{"compound": "alpha-GaPO4", "space_group": "P3121", "system": "interstitial Ga", "method": "r²SCAN with HSE06 band edges", "remark": "further charges may be stable", "E_ZPL (electron capture, initial charge +3) [eV]": 3.92, "lattice reorganization energy λ (e⁻ capture, initial q = +3) [eV]": 1.74, "mean phonon energy Eph for capture of an electron by the +3 charge state [meV]": 41, "HR factor S, lower limit (e⁻ capture, charge state +3)": 42.5, "classical energy barrier to non-radiative electron capture by the defect in charge state +3 [eV]": 0.68, "PL peak position for radiative electron capture by the +3 charge state [eV]": 2.18}
{"compound": "CuNiF4", "space_group": "P21/c", "system": "(001) surface, ending in F over F and CuNi", "method": "r²SCAN+U", "specific surface energy [J m⁻²]": 0.59}